Simulation summary

v2-sregTM run on NiRuSi2Sr in I-4m2 finished: density of states within about 0.2 eV of the Fermi energy = 0.364 states/eV per atom
r²SCAN+rVV10 run on ScSiZr(100) surface in P4/nmm, film thickness 16.0 Å finished: density of states within about 0.2 eV of the Fermi energy = 0.819 states/eV per atom
HISS run on Ag3Pt(11-20) surface in R-3m, film thickness 4.2 Å finished: density of states within about 0.2 eV of the Fermi energy = 0.452 states/eV per atom
DFT (PBEsol) run on Ag3AuLa3(100) surface in Imm2, film thickness 9.3 Å finished: density of states within about 0.2 eV of the Fermi energy = 0.894 states/eV per atom
r2SCAN meta-GGA run on IrRh3, (111)-oriented film, approx. thickness 11 Å, Co instead of the outermost Ir finished: density of states within about 0.2 eV of the Fermi energy = 1.222 states/eV per atom, spin polarization P close to the Fermi level = -3.85 %, largest local magnetic moment (spin contribution) = 2.274 μB
HSE06 hybrid DFT run on CoFe(110) surface in Pm-3m, film thickness 5.9 Å finished: density of states within about 0.2 eV of the Fermi energy = 0.154 states/eV per atom, spin polarization P close to the Fermi level = 16.43 %, largest local magnetic moment (spin contribution) = 3.348 μB
optB88-vdW run on Mo2Ta5 in C2/m finished: density of states within about 0.2 eV of the Fermi energy = 0.888 states/eV per atom
optPBE-vdW run on Ba2NbO4(001) surface in I4/mmm, film thickness 13.2 Å finished: density of states within about 0.2 eV of the Fermi energy = 0.452 states/eV per atom
r²SCAN+SOC run on Sr2PdAl in R3m finished: density of states within about 0.2 eV of the Fermi energy = 0.815 states/eV per atom, mean Fermi speed = 4.072 10⁵ m/s
r2SCAN meta-GGA run on WRh in P4/mmm, (101) surface, 6.7 Å film finished: density of states within about 0.2 eV of the Fermi energy = 0.850 states/eV per atom
vdW-DF2 run on C6Mo2Ti3W(100) surface in C2/m, film thickness 9.2 Å finished: density of states within about 0.2 eV of the Fermi energy = 0.439 states/eV per atom
r²SCAN+SOC run on Ta2Ti2Zn(010) surface in Fmmm, film thickness 8.7 Å finished: density of states within about 0.2 eV of the Fermi energy = 1.245 states/eV per atom
r2SCAN meta-GGA run on MnPd4Ti3(110) surface in P4/mmm, film thickness 6.5 Å (remark: doubtful) finished: density of states within about 0.2 eV of the Fermi energy = 0.727 states/eV per atom, spin polarization P close to the Fermi level = -19.38 %, largest local magnetic moment (spin contribution) = 3.748 μB
HSE06 hybrid DFT run on In3MgSr(100) surface in I-4m2, film thickness 4.7 Å (remark: doubtful) finished: density of states within about 0.2 eV of the Fermi energy = 0.298 states/eV per atom
HSE06 hybrid DFT run on CoNi2Si4V2(100) surface in I4mm, film thickness 3.8 Å finished: density of states within about 0.2 eV of the Fermi energy = 0.350 states/eV per atom
TM run on NbNiPZr(010) surface in P21/m, film thickness 7.1 Å finished: density of states within about 0.2 eV of the Fermi energy = 0.991 states/eV per atom